Computed values

1. film of rhombohedral Al2O3(01-12) on GeF2(101): r2SCAN+rVV10 with HSE06 band edges barrier height for holes going from the film to the substrate -0.46 eV, barrier height for electrons going from the substrate to the film 2.60 eV
2. Au(001)/X1 oxyorthosilicate-type La2SiO5(100) interface: r2SCAN+rVV10 with HSE06 band edges n-type Schottky barrier 3.66 eV
3. Pb(111)/Si-terminated X1 oxyorthosilicate-type La2SiO5(010) interface: r2SCAN+rVV10 with HSE06 band edges n-type Schottky barrier 2.22 eV
4. R-3c AlF3(10-14) on F-43m ZnSe(110): r2SCAN+rVV10 W_sep 0.53 J/m², shortest interatomic distance across the interface 2.08 Å, interface dipole 1.84 eV